Simulation summary

V3Ni6Ga (P21/m) by r2SCAN → electronic DOS at the Fermi energy 0.79 per eV per atom
Ca2 Nb1 Pt3 Si4 (P-4m2, no. 115) by r2SCAN → electronic DOS at the Fermi energy 0.40 per eV per atom
Au3 Ba1 (Pmmm, no. 47) by r2SCAN → electronic DOS at the Fermi energy 0.24 per eV per atom
In1 Mg2 N1 (R-3m, no. 166) by r2SCAN → electronic DOS at the Fermi energy 0.22 per eV per atom
Al2 Y1 Zn9 (I41/amd, no. 141) by r2SCAN → electronic DOS at the Fermi energy 0.22 per eV per atom
ScFeC2 (P4/nmm) by r2SCAN → electronic DOS at the Fermi energy 0.27 per eV per atom
Cr1 Pd2 Pt8 (C2/m, no. 12) by r2SCAN → electronic DOS at the Fermi energy 1.32 per eV per atom
Al3 Ge2 La1 (P63/mmc, no. 194) by r2SCAN → electronic DOS at the Fermi energy 0.38 per eV per atom
Ga4 Pt2 Sc1 Y1 (Amm2, no. 38) by r2SCAN → electronic DOS at the Fermi energy 0.35 per eV per atom
Al19 Co6 (C2/m, no. 12) by r2SCAN → electronic DOS at the Fermi energy 0.27 per eV per atom
Ba1 La5 Te8 (I-4, no. 82) by r2SCAN+rVV10 → electronic DOS at the Fermi energy 0.63 per eV per atom
Ga1 Zn4 Zr5 (P4/mmm, no. 123) by r2SCAN → electronic DOS at the Fermi energy 0.49 per eV per atom
Al6 Ga1 Zn5 (P2/m, no. 10) by r2SCAN → electronic DOS at the Fermi energy 0.30 per eV per atom
B19′ ZrCu by r2SCAN → electronic DOS at the Fermi energy 0.84 per eV per atom
La5Ru2 (C2/c) by r2SCAN → electronic DOS at the Fermi energy 0.95 per eV per atom
Mg4 Sn5 (I4/mmm, no. 139) by r2SCAN → electronic DOS at the Fermi energy 0.49 per eV per atom
Hf2 Ti1 Zn6 (P6/mmm, no. 191) by r2SCAN → electronic DOS at the Fermi energy 0.64 per eV per atom
Al5 V4 (C2/m, no. 12) by r2SCAN → electronic DOS at the Fermi energy 0.38 per eV per atom
CsMnZrSe3 (Cmcm) by r2SCAN+rVV10 → electronic DOS at the Fermi energy 0.29 per eV per atom
Ag3 Au4 In1 (I4/mmm, no. 139) by r2SCAN → electronic DOS at the Fermi energy 0.25 per eV per atom
Al1 Au4 Ba1 Ga2 (R-3m, no. 166) by r2SCAN → electronic DOS at the Fermi energy 0.28 per eV per atom
Ba2SnTaO6 (I4/m) by r2SCAN → electronic DOS at the Fermi energy 0.21 per eV per atom
Ba5 Pd2 (C2/c, no. 15) by r2SCAN → electronic DOS at the Fermi energy 0.64 per eV per atom
C1 La14 O7 Sb8 (P4bm, no. 100) by r2SCAN+rVV10 → electronic DOS at the Fermi energy 0.12 per eV per atom